First-principles data

According to PBE, rhombohedral NaYO2 (No. 166) has a density of 4.22 g/cm³, an energy above competing phases of -106 meV/atom and a cohesive energy of 5.67 eV/atom. According to r2SCAN+D4, triclinic As4OS3·H2O (No. 1) has a density of 3.22 g/cm³ and an energy above competing phases of 51 meV/atom. At the r2SCAN+U level, CuMn2F6 (P21/c) shows a density of 4.26 g/cm³ and an energy above competing phases of 15 meV/atom. At the r2SCAN+rVV10 level, monoclinic OsC2O2I3 (No. 8) shows a density of 4.57 g/cm³, an energy above competing phases of 37 meV/atom and a cohesive energy of 4.74 eV/atom. According to PBE, orthorhombic Ta3NbWB5 (No. 38) has a density of 12.97 g/cm³, an energy above competing phases of -5 meV/atom, a cohesive energy of 7.84 eV/atom and a states at Fermi level of 0.26 per eV per atom. According to r2SCAN+U, rhombohedral Sr3Mn2O8 (No. 166) has a density of 4.66 g/cm³ and an energy above competing phases of 30 meV/atom. According to PBE, tetragonal Ba2PdO2Cl2 (No. 139) has a density of 5.39 g/cm³, a cohesive energy of 4.37 eV/atom and a states at Fermi level of 0.50 per eV per atom. According to PBE, orthorhombic CaSc3O5 (No. 63) has a density of 3.92 g/cm³, an energy above competing phases of 10 meV/atom, a cohesive energy of 6.60 eV/atom and a states at Fermi level of 0.26 per eV per atom. According to r2SCAN+rVV10, monoclinic SbCH3Cl2 (No. 6) has a density of 2.09 g/cm³ and a cohesive energy of 3.34 eV/atom. According to r2SCAN+rVV10, orthorhombic TiOsS2I2 (No. 44) has a density of 6.46 g/cm³, an energy above competing phases of 125 meV/atom and a cohesive energy of 4.50 eV/atom. At the r2SCAN+rVV10 level, calcite-type FeBO3 (R-3c) shows a density of 4.29 g/cm³, an energy above competing phases of -3 meV/atom and a cohesive energy of 6.12 eV/atom. When FeBO3 (R-3c) is measured, the density is 4.28 g/cm³ (trigonal, 298 K, X-ray density). According to r²SCAN, ZrTaAlB6 (P-6m2) has a density of 7.26 g/cm³, a cohesive energy of 6.61 eV/atom and a states at Fermi level of 0.142 per eV per atom.